First-principles data

- sodium tin bromide, Cl_Br center (next to 3 Na and 3 Sn) in a sheet, 1-in-12 replacement: DFT-PBEsol substitution energy -0.20 eV
- GaGe2Sb (I-42d, No. 122): DFT-PBEsol (remark: without LO-TO splitting) highest zone-center phonon frequency 269 cm⁻¹
- Au5In3 (Cmcm), neutral H interstitial, 32-atom cell, Au-rich: DFT-r2SCAN formation energy 0.57 eV
- BaLaAl2Ge2 (P-3m1, No. 164), neutral Va_La center, 54-atom host supercell: DFT-r2SCAN mean outward shift of the defect site's first shell of neighbours -0.087 Å, largest shift of a host atom 0.289 Å
- NaBeP (P4/nmm, No. 129), (100)-oriented surface, 9.4 Å thick: N12-SX (remark: doubtful: it includes the strain energy of another functional's geometry) surface energy 0.70 J/m²
- IrPdNi2Si2 (P4mm): DFT-r2SCAN elastic constant C33 398.0 GPa, elastic constant C44 90.68 GPa, Poisson's ratio (Hill average) 0.349, longitudinal speed of sound in a polycrystal 5.660 km/s, transverse speed of sound in a polycrystal 2.723 km/s, elastic Debye temperature 394.4 K
- Cu4Zn4Al (I4/mmm, No. 139), (110)-oriented surface, 11.0 Å thick: r2SCAN+D4 (remark: doubtful: it includes the strain energy of another functional's geometry) surface energy 1.66 J/m²
- V2GaC (R-3m, No. 166): PET-MAD-S 1.6 (machine-learned potential) formation energy -0.57 eV per atom
- ordered Sr0.5Ca2.5Mg2 (P4/mmm, No. 123): mBEEF density of states within about 0.4 eV of the Fermi level 0.857 states/eV per atom
- Hf2TiS2Se4 (P-3m1), neutral Ti vacancy, 36-atom cell, from the pure elements: r2SCAN+D3(BJ) formation energy 8.02 eV
- wurtzite magnesium telluride, Nb_Mg center, 1-in-24 replacement: DD-r2SCANH calculated gap between filled and empty levels 1.939 eV, net spin moment of the cell 3 μB, largest spin moment on one atom 2.061 μB
- ThAsS (P4/nmm, No. 129), (101)-oriented surface, 10.7 Å thick: DFT-HSE06 work function 3.92 eV
- Co2Ni2Cu, (10-10) film, about 8 Å thick (on the ordered crystal's own axes): DFT-r2SCAN density of states within about 0.2 eV of the Fermi level 0.836 states/eV per atom, spin polarisation near the Fermi level -64.21 %, largest spin moment on one atom 2.113 μB
- Li2SnGeS4 (Cm, No. 8), Sb_Ge center, 1-in-4 replacement: DFT (LDA) (remark: doubtful: it includes the strain energy of another functional's geometry) substitution energy 1.79 eV
- In6GaBi2 (C2/m, No. 12), (100)-oriented surface, 9.2 Å thick: HISS density of states within about 0.2 eV of the Fermi level 0.425 states/eV per atom
- Sc2ZrNi4Si4 (Immm, No. 71), Ga_Si center (6-fold site), 1-in-16 replacement: DFT-r2SCAN substitution energy 0.95 eV
- YCu4 (I4/mmm, No. 139), (001)-oriented surface, 8.9 Å thick: DFT-r2SCAN density of states within about 0.2 eV of the Fermi level 0.545 states/eV per atom
- NaO2Cl (C2/c, No. 15), Se_Cl center, 1-in-6 replacement: optB88-vdW (remark: doubtful: it includes the strain energy of another functional's geometry) substitution energy -1.04 eV
- SrCo2GeP (I4mm): HLE17 density of states within about 0.2 eV of the Fermi level 0.660 states/eV per atom
- Ba3In2As4 (C2/m): DFT-r2SCAN lattice constant a 15.09 Å, lattice constant b 4.480 Å, lattice constant c 10.27 Å
- TaAl6 (I4/mmm, No. 139): EAM (force field) (remark: doubtful: it relaxed to a cell whose proportions differ from the given one's by over 8%) volume 16.9 Å³ per atom
- SmNi2Sb2 (P4/nmm): DFT-r2SCAN (remark: not the ground state) density of states within about 0.2 eV of the Fermi level 1.122 states/eV per atom, spin polarisation near the Fermi level 49.93 %, largest spin moment on one atom 5.336 μB
- YNiIn (P-62m, No. 189), (10-10)-oriented surface, 19.1 Å thick: DFT-r2SCAN surface energy 1.50 J/m²
- MgCo (Fd-3m, No. 227), neutral Va_Co center (site 1 of 2), 24-atom host supercell: DFT-PBEsol density of states within about 0.4 eV of the Fermi level 1.007 states/eV per atom, spin polarisation near the Fermi level -45.85 %, net spin moment of the cell 12.36 μB, largest spin moment on one atom 1.448 μB
- YSc4Ir5 (P4/mmm, No. 123), Ta_Sc center (8-fold site), 1-in-16 replacement: DFT-r2SCAN substitution energy 1.13 eV
- MgCd3Zn2S6, (10-10) film, about 12 Å thick ({11-20} on the underlying hexagonal axes): DFT-PBEsol electron affinity 4.10 eV
- Ca2Rh2As (P-1, No. 2), Bi_As center, 1-in-6 replacement: DFT-HSE06 (remark: doubtful: it includes the strain energy of another functional's geometry) substitution energy 1.15 eV
- delafossite PdCoO2 (R-3m, No. 166), (11-20)-oriented surface, 8.4 Å thick: BEEF-vdW net magnetic moment 0.13 μB per atom
- Ti2IrRh (Cmcm, No. 63): DFT-r2SCAN formation energy -0.90 eV per atom
- V5Cr4 (I4/mmm, No. 139), (110)-oriented surface, 18.4 Å thick: HSEsol work function 5.07 eV
- Sr4PbO5 (I4), neutral Cu interstitial, 30-atom cell: DD-r2SCANH calculated gap between filled and empty levels 1.985 eV, net spin moment of the cell 1 μB, largest spin moment on one atom 0.263 μB
- GaAl2BN4 (I-4, No. 82): DFT-PBEsol transverse speed of sound in a polycrystal 5.836 km/s, elastic Debye temperature 913.9 K